{"compound": "ZrO2 in the polar orthorhombic Pca2_1 structure doped with Ge at 6.25% of cation sites and containing uncompensated O vacancies at 3.12% of O sites", "system": "0 GPa, Zr30Ge2O62 quasirandom supercell, single configuration, single domain, 1-axis on the long axis, 3-axis on the polarization vector as defined from cubic fluorite", "method": "r2SCAN+rVV10", "clamped-ion elastic constant C33 [GPa]": 405}
{"compound": "polar orthorhombic (Pca21) ZrO2 with Gd on 6.25% of the cation sites and compensating vacancies on 1.56% of the O sites", "system": "(001) film at -3% biaxial strain, one quasi-random Zr30Gd2O63 cell, single domain, axis 1 the long one and 3 along the polarization as counted from fluorite", "method": "r2SCAN+rVV10", "clamped-ion elastic constant C33 [GPa]": 462}